| compound | space group | method | result | lab value |
|---|---|---|---|---|
| triclinic C₁₂H₁₄N₂O₃ | P1̄, No. 2 | r²SCAN+rVV10 | density-of-states mass of conduction electrons 9.7 m₀; conduction band effective density of states Nc at room temperature 7.6e+20 per cm³; energy offset of the second conduction band from the first 0.00 eV; mh* 12 m₀; mh* (DOS) 12 m₀; Nv at room temperature 1.1e+21 per cm³ | - |
| monoclinic La₂W₃O₁₂ (lanthanum(III) tungstate) | C2/c, No. 15 | r2SCAN meta-GGA | density-of-states mass of conduction electrons 2.2 m₀; conduction band effective density of states Nc at room temperature 8.2e+19 per cm³; energy offset of the second conduction band from the first 0.12 eV; mh* 5.5 m₀; mh* (DOS) 8.8 m₀; Nv at room temperature 6.6e+20 per cm³ | - |
| tetragonal CuZn₂SbSe₄ | I4̄2m, No. 121 | r²SCAN+rVV10 | density-of-states mass of conduction electrons 1.3 m₀; conduction band effective density of states Nc at room temperature 3.9e+19 per cm³; energy offset of the second conduction band from the first 0.07 eV; mh* 0.72 m₀; mh* (DOS) 1.8 m₀; Nv at room temperature 6.1e+19 per cm³ | - |
| Au2Al2Se3S | C2 | r2SCAN meta-GGA | density-of-states mass of conduction electrons 0.55 m₀; conduction band effective density of states Nc at room temperature 1e+19 per cm³; energy offset of the second conduction band from the first 0.10 eV; mh* 1.5 m₀; mh* (DOS) 2.3 m₀; Nv at room temperature 8.6e+19 per cm³ | - |
| orthorhombic Sr₂MnMoN₄ | Pmmn, No. 59 | r2SCAN meta-GGA | density-of-states mass of conduction electrons 2.1 m₀; conduction band effective density of states Nc at room temperature 7.9e+19 per cm³; energy of the next same-spin conduction band above the lowest conduction band 0.44 eV; mh* 1.2 m₀; mh* (DOS) 3.2 m₀; Nv at room temperature 1.4e+20 per cm³ | - |
| rhombohedral Cs₂PbNb₆Cl₁₈ | R3̄, No. 148 | r²SCAN+rVV10 | density-of-states mass of conduction electrons 19 m₀; conduction band effective density of states Nc at room temperature 2e+21 per cm³; energy offset of the second conduction band from the first 0.00 eV; mh* 8.9 m₀; mh* (DOS) 5.2 m₀; Nv at room temperature 2.9e+20 per cm³ | - |
| monoclinic BaAlSbSe₄ | P2₁/m, No. 11 | r²SCAN+rVV10 | density-of-states mass of conduction electrons 2.3 m₀; conduction band effective density of states Nc at room temperature 8.6e+19 per cm³; energy offset of the second conduction band from the first 0.16 eV; mh* 1.2 m₀; mh* (DOS) 1.6 m₀; Nv at room temperature 4.9e+19 per cm³ | - |
| orthorhombic Rb₄Au₂BiP | Amm2, No. 38 | r²SCAN+rVV10 | density-of-states mass of conduction electrons 0.51 m₀; conduction band effective density of states Nc at room temperature 9.2e+18 per cm³; energy offset of the second conduction band from the first 0.11 eV; mh* 1.8 m₀; mh* (DOS) 1.7 m₀; Nv at room temperature 5.7e+19 per cm³ | - |
| monoclinic Na₃Sc₂IrO₆ | C2/m, No. 12 | r2SCAN meta-GGA | density-of-states mass of conduction electrons 7.7 m₀; conduction band effective density of states Nc at room temperature 5.4e+20 per cm³; energy offset of the second conduction band from the first 0.02 eV; mh* 4.4 m₀; mh* (DOS) 6.3 m₀; Nv at room temperature 4e+20 per cm³ | - |
| CsGdCdS3 | Cmcm | r²SCAN+rVV10 | density-of-states mass of conduction electrons 17 m₀; conduction band effective density of states Nc at room temperature 1.7e+21 per cm³; energy of the next same-spin conduction band above the lowest conduction band 0.00 eV; mh* 1.9 m₀; mh* (DOS) 3.5 m₀; Nv at room temperature 1.6e+20 per cm³ | - |
| trigonal Rb₂(O₂)Br₂ | P3̄m1, No. 164 | r²SCAN+rVV10 | density-of-states mass of conduction electrons 20 m₀; conduction band effective density of states Nc at room temperature 2.3e+21 per cm³; energy of the next same-spin conduction band above the lowest conduction band 0.00 eV; energy separation to the opposite-spin conduction band minimum 3.06 eV; mh* 3.0 m₀; mh* (DOS) 3.8 m₀ | - |
| trigonal Tm₂H₂BrCl₃ | P3m1, No. 156 | r²SCAN+rVV10 | density-of-states mass of conduction electrons 1.5 m₀; conduction band effective density of states Nc at room temperature 4.5e+19 per cm³; energy offset of the second conduction band from the first 0.11 eV; mh* 2.2 m₀; mh* (DOS) 3.8 m₀; Nv at room temperature 1.8e+20 per cm³ | - |
| orthorhombic BaZn₂(BO₃)₂ | P2₁2₁2₁, No. 19 | r2SCAN meta-GGA | density-of-states mass of conduction electrons 0.48 m₀; conduction band effective density of states Nc at room temperature 8.3e+18 per cm³; energy offset of the second conduction band from the first 0.84 eV; mh* 18 m₀; mh* (DOS) 20 m₀; Nv at room temperature 2.2e+21 per cm³ | - |
| MgZnGeO4 | P4122 | r2SCAN meta-GGA | density-of-states mass of conduction electrons 0.31 m₀; conduction band effective density of states Nc at room temperature 4.4e+18 per cm³; energy offset of the second conduction band from the first 1.67 eV; mh* 2.4 m₀; mh* (DOS) 4.5 m₀; Nv at room temperature 2.4e+20 per cm³ | - |
| C11H15N5O3S | P21 | r²SCAN+rVV10 | density-of-states mass of conduction electrons 9.4 m₀; conduction band effective density of states Nc at room temperature 7.2e+20 per cm³; energy offset of the second conduction band from the first 0.00 eV; mh* 16 m₀; mh* (DOS) 10 m₀; Nv at room temperature 7.9e+20 per cm³ | - |
| rhombohedral MoBr₆ | R3̄, No. 148 | r²SCAN+rVV10 | density-of-states mass of conduction electrons 1.2 m₀; conduction band effective density of states Nc at room temperature 3.4e+19 per cm³; energy offset of the second conduction band from the first 0.23 eV; mh* 0.55 m₀; mh* (DOS) 1.1 m₀; Nv at room temperature 3e+19 per cm³ | - |
| tetragonal K₂SrSnTe₄ | I4̄2m, No. 121 | r²SCAN+rVV10 | density-of-states mass of conduction electrons 0.39 m₀; conduction band effective density of states Nc at room temperature 6.2e+18 per cm³; energy offset of the second conduction band from the first 1.61 eV; mh* 0.96 m₀; mh* (DOS) 1.3 m₀; Nv at room temperature 3.9e+19 per cm³ | - |
| rhombohedral Ca₃ScTa₃N₈ | R3̄m, No. 166 | r2SCAN meta-GGA | density-of-states mass of conduction electrons 0.29 m₀; conduction band effective density of states Nc at room temperature 3.8e+18 per cm³; energy offset of the second conduction band from the first 0.54 eV; mh* 0.54 m₀; mh* (DOS) 1.2 m₀; Nv at room temperature 3.1e+19 per cm³ | - |
| monoclinic CaMn(SO₄)₂ | C2/m, No. 12 | r²SCAN+U | density-of-states mass of conduction electrons 4.9 m₀; conduction band effective density of states Nc at room temperature 2.8e+20 per cm³; energy of the next same-spin conduction band above the lowest conduction band 0.07 eV; mh* 5.7 m₀; mh* (DOS) 6.6 m₀; Nv at room temperature 4.3e+20 per cm³ | - |
| monoclinic Ba₂Zn₂P₃ | C2/m, No. 12 | r²SCAN+rVV10 | density-of-states mass of conduction electrons 1.0 m₀; conduction band effective density of states Nc at room temperature 2.5e+19 per cm³; energy offset of the second conduction band from the first 0.18 eV; mh* 0.56 m₀; mh* (DOS) 1.5 m₀; Nv at room temperature 4.5e+19 per cm³ | - |
| CsKPbCl4 | I4mm | r²SCAN+rVV10 | density-of-states mass of conduction electrons 1.1 m₀; conduction band effective density of states Nc at room temperature 2.8e+19 per cm³; energy offset of the second conduction band from the first 0.00 eV; mh* 0.44 m₀; mh* (DOS) 1.3 m₀; Nv at room temperature 3.6e+19 per cm³ | - |
| alpha-manganese monotelluride | - | r²SCAN+rVV10 | density-of-states mass of conduction electrons 3.6 m₀; conduction band effective density of states Nc at room temperature 1.7e+20 per cm³; energy of the next same-spin conduction band above the lowest conduction band 0.83 eV; mh* 0.27 m₀; mh* (DOS) 0.63 m₀; Nv at room temperature 1.3e+19 per cm³ | hole mass 0.47 m_e (hexagonal, 5e+19 carriers per cm³, 77 to 240 K, p-type, from thermopower) |
| C7H8S | P21/c | r²SCAN+rVV10 | density-of-states mass of conduction electrons 4.3 m₀; conduction band effective density of states Nc at room temperature 2.2e+20 per cm³; energy offset of the second conduction band from the first 0.00 eV; mh* 3.8 m₀; mh* (DOS) 5.5 m₀; Nv at room temperature 3.2e+20 per cm³ | - |
| monoclinic Ra₂AcRuO₆ | C2/m, No. 12 | r2SCAN meta-GGA | density-of-states mass of conduction electrons 1.5 m₀; conduction band effective density of states Nc at room temperature 4.7e+19 per cm³; energy of the next same-spin conduction band above the lowest conduction band 0.39 eV; mh* 3.3 m₀; mh* (DOS) 4.0 m₀; Nv at room temperature 2e+20 per cm³ | - |
| RbAsF6 | R-3m | r2SCAN meta-GGA | density-of-states mass of conduction electrons 0.88 m₀; conduction band effective density of states Nc at room temperature 2.1e+19 per cm³; energy offset of the second conduction band from the first 3.68 eV; mh* 7.8 m₀; mh* (DOS) 15 m₀; Nv at room temperature 1.5e+21 per cm³ | - |
| Rb3SrPb2F9 | P-3m1 | r2SCAN meta-GGA | density-of-states mass of conduction electrons 0.92 m₀; conduction band effective density of states Nc at room temperature 2.2e+19 per cm³; energy offset of the second conduction band from the first 0.70 eV; mh* 1.1 m₀; mh* (DOS) 1.0 m₀; Nv at room temperature 2.5e+19 per cm³ | - |
| tetragonal LiAg₂PS₄ | I4̄, No. 82 | r2SCAN meta-GGA | density-of-states mass of conduction electrons 0.35 m₀; conduction band effective density of states Nc at room temperature 5.1e+18 per cm³; energy offset of the second conduction band from the first 0.54 eV; mh* 1.2 m₀; mh* (DOS) 2.8 m₀; Nv at room temperature 1.2e+20 per cm³ | - |
| rhombohedral LuZnPO | R3̄m, No. 166 | r2SCAN meta-GGA | density-of-states mass of conduction electrons 0.37 m₀; conduction band effective density of states Nc at room temperature 5.6e+18 per cm³; energy offset of the second conduction band from the first 0.88 eV; mh* 0.49 m₀; mh* (DOS) 1.4 m₀; Nv at room temperature 3.9e+19 per cm³ | - |
| Rb2SiCl5F | I4mm | r²SCAN+rVV10 | density-of-states mass of conduction electrons 0.60 m₀; conduction band effective density of states Nc at room temperature 1.2e+19 per cm³; energy offset of the second conduction band from the first 2.21 eV; mh* 1.8 m₀; mh* (DOS) 3.3 m₀; Nv at room temperature 1.5e+20 per cm³ | - |
| tetragonal Cs₂SCl₄ | I4/mmm, No. 139 | r²SCAN+rVV10 | density-of-states mass of conduction electrons 4.7 m₀; conduction band effective density of states Nc at room temperature 2.5e+20 per cm³; energy offset of the second conduction band from the first 0.52 eV; mh* 37 m₀; mh* (DOS) 23 m₀; Nv at room temperature 2.7e+21 per cm³ | - |
| rhombohedral CdIn₄P₄S | R3m, No. 160 | r²SCAN+rVV10 | density-of-states mass of conduction electrons 0.090 m₀; conduction band effective density of states Nc at room temperature 6.8e+17 per cm³; energy offset of the second conduction band from the first 0.62 eV; mh* 0.70 m₀; mh* (DOS) 1.5 m₀; Nv at room temperature 4.6e+19 per cm³ | - |
| monoclinic Cs₂InVI₆ | C2/m, No. 12 | r²SCAN+U+rVV10 | density-of-states mass of conduction electrons 2.9 m₀; conduction band effective density of states Nc at room temperature 1.3e+20 per cm³; energy of the next same-spin conduction band above the lowest conduction band 0.77 eV; mh* 0.49 m₀; mh* (DOS) 0.92 m₀; Nv at room temperature 2.2e+19 per cm³ | - |